Simulation summary

Calculations on SnSi$_{3}$ (P$\bar{4}$m2, no. 115) with PET-OMAD-S (machine-learned potential) yield an enthalpy of mixing ΔH$_{mix}$ with respect to pure Fd$\bar{3}$m silicon and Fd$\bar{3}$m tin of 110.3 meV/atom.
With r2SCAN, we obtain for the PtRu$_{3}$(100) surface (Imm2, no. 44) (t$_{film}$ = 4.1 Å) a work function φ of 4.60 eV.
With r2SCAN+rVV10, we obtain for the (001) face of dibarium stannate (Ba$_{2}$SnO$_{4}$) (I4/mmm, no. 139) (t$_{film}$ = 20.2 Å) (remark: doubtful: it includes the strain energy of another functional's geometry) a γ$_{surf}$ of 0.69 J/m^2.
With rSCAN, we obtain for the alpha-cristobalite germanium(IV) oxide(001) surface (P4$_{1}$2$_{1}$2, no. 92) (t$_{film}$ = 7.2 Å) a valence band maximum below the vacuum level of 8.38 eV.
With PBEsol, we obtain for the neutral $\mathrm{V_{Cr}}$ defect in iron thiochromite (FeCr$_{2}$S$_{4}$) (Fd$\bar{3}$m, no. 227) (calculated in a cell of 28 atoms) a density of electronic states g(E) within roughly 0.4 eV on either side of the Fermi level of 0.538 states/eV per atom, a spin polarisation of the electronic states near the Fermi level of 59.19 %, a net magnetic moment of the simulation cell (spin only) of 2.971 μ_B and a max. atomic spin moment m$_{s}$ of 2.793 μ_B.
Calculations on SnTiS$_{2}$Se$_{2}$ (P3m1, no. 156) with PBE+D3(BJ) yield a unit-cell parameter a of 3.585 angstrom and a lattice constant c of 11.85 angstrom.
With r2SCAN, we obtain for a neutral Se-on-Mg antisite in MgCdSe2 (R3m) (28-atom cell) an average outward relaxation of the first-neighbor shell around the defect of 0.113 angstrom and a displacement d$_{max}$ of the most displaced host atom of 0.177 angstrom.
With PBE, we obtain for PtPd$_{3}$Ge$_{4}$ (Pm, no. 6) (remark: doubtful: it includes the strain energy of another functional's geometry) an enthalpy of mixing ΔH$_{mix}$ from the Pnma end members PtGe and PdGe of -6.853 meV/atom.